Simulation summary

1. anatase TiO2 in I41/amd, Fe interstitial defect, in the lowest form on its migration path: GGA-PBEsol (remark: not checked against measurements) trace of the relaxation volume tensor for q = +3, EF at the VBM 11.6 Å3, V_rel (q = +3, EF = CBM) 8.0 Å3
2. wet HF2⁻ etch of the Si-C bond in SiF3-CH=CH2 (cluster model of low-k film, as-made or plasma-exposed), 3 further explicit waters, etchant at 1 mol/L, associative path: LC-ωPBE-D3(BJ)/SMD//B3LYP-D4 (remark: this method missed its lab check; no saddle was found, so a constrained structure stands in for it) Gibbs free energy of the first transition state (Si-F bond formation) relative to the separated reactants at 25 °C 33.3 kJ mol⁻¹
3. a Si vacancy near the interface of Si2N2O on Si(001), 5.0 Å into the Si from interface 2, at a site bonded to 4 Si: TASK (remark: one site in one model; shallow levels aren't counted; a nearby site is lower; a lower state of another sort isn't counted) equilibrium trap charge state with EF at Ev of Si 0.00 e, q at EF = E_CBM of Si -1 e
4. the reaction Ta(CH3)NCl2* → Ta(CH3)Cl2* + N* on N-terminated ε-TaN(10-11): harmonic transition-state theory on r²SCAN+rVV10//rev-vdW-DF2 (remark: the same calculation in rev-vdW-DF2 missed its lab check on barriers; the saddle has no imaginary mode on a rigid slab) log10(kf/s⁻¹) at 200 °C -1.8, log10(kf/s⁻¹) at 300 °C 0.5, log10(kf/s⁻¹) at 400 °C 2.2, log10 of the reverse reaction rate per site in s⁻¹ at unit coverages and 300 °C 7.4
5. ZrSiO4 in I41/amd, La dopant on a Zr site, charge +1, spin 1, about C1 symmetry, nucleus: Zr with 8 O at 2.05 to 2.31 Å, 2.11 Å from the atom with the most spin: PBEsol on HSE06 geometries (remark: the defect's images may have set the spin's place; the isotropic part is numerically unsure by about 3 MHz; the isotropic part lacks core polarization) isotropic ⁹¹Zr HFCC 3.65 MHz
6. the reaction CHCC* → CHC* + C* on Hf/N-terminated HfN(100): harmonic transition-state theory on RPBE//rev-vdW-DF2 (remark: the barrier may be too low, as DFT didn't follow the whole path; a much lower path may exist) log10(kf/s⁻¹) at 200 °C -7.7, log10(kf/s⁻¹) at 300 °C -4.1, log10(kf/s⁻¹) at 400 °C -1.6, log10 of the reverse reaction rate per site in s⁻¹ at unit coverages and 300 °C 5.3
7. amorphous In-Zn mixed oxide with a molar In-to-Zn ratio of 2:1, O atom (neighbours Zn at 1.98 Å (which has 4 O), In at 2.16 Å (6 O), In at 2.19 Å (6 O), In at 2.30 Å (6 O)), defect-free, quenched sample 6, 1 eV broadening, energy scale calibrated to ZnO's measured peak: r²SCAN with half a core hole (remark: such values missed their lab check; a learned potential made the glass) oxygen K-edge photoabsorption onset (defined by σ reaching 0.25 Mb) 531.56 eV, centre of gravity of the oxygen K-edge X-ray absorption spectrum over 528–548 eV 538.34 eV, photon energy of the 1st of 3 absorption maxima at the oxygen K edge 533.7 eV, energy of the 2nd of 3 maxima in the oxygen K-edge X-ray absorption spectrum 536.8 eV, O K-edge absorption peak energy (3rd of 3 peaks) 539.4 eV
8. GaN in P63mc, primary N recoil, wurtzite structure, bonded to 4 Ga, 192-atom cell at 0 K, kicked along [0.19 0.81 -1 0.17], 14° from pointing at a bonded neighbour, on a line that passes 0.5 Å from the Ga atom 1.9 Å ahead: r²SCAN molecular dynamics highest kinetic energy reached by any atom except the primary knock-on atom after a recoil of 11.9 eV 3.7 eV, highest kinetic energy reached by any atom except the primary knock-on atom after a recoil of 14.3 eV 4.5 eV, highest kinetic energy reached by any atom except the primary knock-on atom after a recoil of 17.2 eV 5.6 eV, highest kinetic energy reached by any atom except the primary knock-on atom after a recoil of 18.8 eV 6.1 eV, highest kinetic energy reached by any atom except the primary knock-on atom after a recoil of 20.6 eV 6.8 eV
9. reaction Mo(N(CH3)2)4* + H* → Mo(N(CH3)2)3* + HN(CH3)2* on Mo/Si-terminated tetragonal MoSi2(110): r²SCAN+rVV10//rev-vdW-DF2 (remark: this method puts whole depositions too far uphill) ΔE of reaction with adsorbates at infinite separation -0.86 eV
10. interfacial S-vacancy–NH complex at the a-Al2O3/1L-MoS2 interface, 1.5 Å into the monolayer MoS2 from interface 1: r²SCAN+rVV10 (remark: one site in one model; this method missed its lab check) relaxed N-H bond length, charge 0 1.018 Å, harmonic-approximation N-H stretch wavenumber ν̃ at q = 0 3462 cm^-1, anharmonic nitrogen-hydrogen stretching wavenumber, charge 0 3306 cm^-1, harmonic N-D stretch wavenumber at charge state 0 2530 cm^-1, anharmonic N-deuterium stretching vibrational frequency in the 0 charge state 2446 cm^-1
11. amorphous In-Ga mixed oxide with a molar In-to-Ga ratio of 2:1, O atom (bonded to 1 In and 2 Ga; 3.06 Å from the defect) at an O vacancy holding one H (charge +1; as H on metal; the missing O was bonded to 2 In and 2 Ga; nearest metals Ga at 2.0 Å, In at 2.0 Å, In at 2.2 Å, Ga at 2.5 Å and Ga at 3.7 Å): r²SCAN (remark: such values missed their lab check; a learned potential made the glass) C_Q(¹⁷O) 4.08 MHz, quadrupole asymmetry parameter η 0.85
12. hydroxylated monoclinic HfO2 (-111) facet with 2.3 terminal OH and 2.3 μ-OH groups per nm², Ru atom (bonded to 8 C) of intact adsorbed RuCpEt(CO)2, coverage 0.76 per nm²: r²SCAN ΔSCF on r²SCAN+rVV10 geometries (remark: not checked against measurements; less sure for a transition metal in a compound) core-level Ru 3d5/2 binding-energy shift (relative to Ru bonded to 8 C in gaseous RuCpEt(CO)2) 0.01 eV, initial-state part of the Ru 3d5/2 shift (relative to Ru bonded to 8 C in gaseous RuCpEt(CO)2) 1.01 eV, final-state (screening) part of the Ru 3d5/2 shift (relative to Ru bonded to 8 C in gaseous RuCpEt(CO)2) -1.00 eV
13. AlN(0001), with three F for every four top Al atoms, surface F atom (bonded to Al; 0.1 Å below the adsorbate-free surface's top heavy atom; one of 6 alike) beside intact adsorbed SiMe3(NMe2), coverage 1.00 per nm²: r²SCAN ΔSCF on r²SCAN+rVV10 geometries (remark: its lab check passed, but had no case like this; the slab has an unscreened polarization field; the slab's own field lowers the top's lines by roughly 0.55 eV against the substrate's; a bond of the surface opens) BE(F 1s) relative to E_vac of the surface prior to adsorption (single-line experimental calibration) 690.21 eV
14. cerium substituted on the hafnium site at the 180° domain wall on (010) in ferroelectric Pca2_1 Hf0.5Zr0.5O2, with the tetragonal pattern kept and the polar layers in register, cations ordered in planes that alternate along c, charge 0, defect at (0, 0, 0) of the non-polar parent's cell, one defect per 53 Å² of wall, wall moving with oxygen staying in its cation tetrahedron: LDA on r²SCAN+rVV10 geometries (remark: not checked against measurements; may be far too low, as this method favours a form midway through the step) Eb of the pristine domain wall (same wall area) 0.080 eV
15. amorphous Ga-Zn mixed oxide with a molar Ga-to-Zn ratio of 1:1, Ga atom (bonded to 4 O; 3.31 Å from the defect) at an O vacancy (charge +2; the missing O was bonded to 2 Ga and 1 Zn; nearest metals Zn at 1.5 Å, Ga at 2.1 Å, Ga at 2.9 Å, Zn at 3.1 Å and Ga at 3.3 Å): r²SCAN (remark: not checked against measurements; a learned potential made the glass; includes a lasting rearrangement of the glass; without the cell's charged background, about 0.2 eV higher per unit of positive charge; with the core hole its sign may differ) Ga 1s binding energy shift in the initial-state approximation, relative to the Ga mean in the pristine film -0.32 eV, initial-state Ga 1s core-level shift (CLS) from the same atom's binding energy in the pristine structure -0.15 eV
16. single W adatom on Sn-substituted Cu(111) (Sn in 1/4 of the top layer): transition-state theory on RPBE with r²SCAN+rVV10's prefactor (remark: not checked against measurements; the adatom is metastable, as it's lower once it enters or rearranges the surface; functionals disagree on its spin; the added element's arrangement is assumed) hopping rate per path in the easiest direction at 25 °C 41000 s⁻¹, hopping rate per path in the easiest direction at 100 °C 1.5e+06 s⁻¹, hopping rate per path in the easiest direction at 250 °C 8.8e+07 s⁻¹, hopping rate per path in the easiest direction at 400 °C 8.5e+08 s⁻¹
17. pristine TiN(100), F atom (bonded to Ti of the surface) of reacted CF (split into C (on N and Ti) and F (on Ti)), coverage 0.86 per nm²: PBEsol ΔSCF on r²SCAN+rVV10 geometries (remark: not checked against measurements; other products may be lower) ΔBE(F 1s) vs. F bonded to H in HF(g) (adsorbate-free surface work function Φ added) -7.49 eV
18. VN in P-6m2, Pt diffusion by exchange with a vacancy, on V's site, paired with a vacancy of V: PBEsol on r²SCAN geometries (remark: the same calculation in r2SCAN missed its lab check; a structure wasn't relaxed in its final electronic state) Ea for diffusion at constant cv 2.24 eV
19. reaction Zn(C2H5)2* → Zn(C2H5)* + C2H5* on Ir(111) precovered with 2.5 Me-amd per nm², 1.61 nm² cell, Me-amd: N,N'-dimethylacetamidinate: rev-vdW-DF2 (remark: this method missed its lab check on clean surfaces' barriers; the saddle is mainly another motion than the bond's breaking) transition-state level on the energy profile, with the gas-phase reactant as zero -1.09 eV
20. 3C-SiC (F-43m) with Be on 3.12% of the C sites (1.5×10²¹ cm⁻³), periodic array of neutral dopants, at the undoped r2SCAN lattice, site symmetry -42m, no spin-orbit coupling: r²SCAN (remark: not checked against measurements; another form is close in energy, and other methods may prefer it) ΔE on doping of the lowest split CBM level (minority spin) 0.080 eV, minority-spin spectral weight of the lowest CBM sublevel 33 %, doping-induced conduction-band-edge shift ΔEc for the second-lowest split component (minority spin) 0.153 eV, minority-spin spectral weight carried by the second-lowest level arising from the splitting of the conduction band minimum (CBM) 63 %
21. initially bare Al(111), then modified (added Cl: 7.3 per nm²), recoil ejection of Cl from the surface, kick along the outward normal to the Cl atom, which has 1 Cl-Al bond to the surface and is outermost, 0.83 nm² cell at 0 K: PBEsol on r²SCAN geometries (remark: the same calculation in r2SCAN missed its lab check on differences between elements' cohesive energies; may be of another electronic state than r2SCAN's) rigid dissociation energy for loss of neutral Cl (no atoms relaxed) 5.27 eV
22. amorphous In-Ga-Zn-O (In:Ga:Zn = 3:2:1), Zn atom (bonded to 4 O; 3.74 Å from the defect) at an O vacancy (charge +2; the missing O was bonded to 1 In, 1 Ga and 1 Zn; nearest metals Ga at 2.2 Å, In at 2.5 Å, Zn at 2.6 Å, In at 3.1 Å and Ga at 3.5 Å): LAK on r²SCAN geometries (remark: such values missed their lab check; a learned potential made the glass) ⁶⁷Zn C_Q -25.3 MHz
23. Zn2SnO4 (P4122) doped with 1.5×10^21 cm^-3 Si on Zn sites (6.25% substitution), periodic array of neutral dopants, site beside 4 O, at the undoped r2SCAN lattice, site symmetry 2, no spin-orbit coupling: LAK on r²SCAN geometries (remark: the same calculation in HSE06 missed its lab check; another form is close in energy, and other methods may prefer it) Burstein–Moss shift ΔEBM (undoped host, rigid bands, same electron concentration) 1.902 eV, optical effective mass of the undoped host in the rigid-band approximation at the same electron concentration 0.575 m_0, bare plasma energy for the same number of electrons in the rigid bands of the undoped host 2.72 eV
24. hydroxylated α-cristobalite SiO2(101) with 4.9 single silanols per nm², reaction O-ZnMe* + H → O-Zn(CH2)* + H2 (hydrogen abstraction by a radical; following O-H* + ZnMe2 → O-ZnMe* + CH4; the grafted Zn is bonded to one O of the surface), 1.63 nm² cell: ωB97M-V//r²SCAN+rVV10 with a CCSD(T) cluster correction (remark: not checked against measurements) ΔE_ads before reaction (negative if bound) 0.01 eV, reaction energy from separated reactants to separated products -0.05 eV, reaction energy from separated reactants to adsorbed products, before desorption -0.15 eV, E_des (product) 0.10 eV